Within PBEsol, MnFePtNi3 (No. 47) (superlattice with 1/1 periodicity) is found to have an average nearest-neighbor distance around Mn (CN = 12) of 2.535 Å.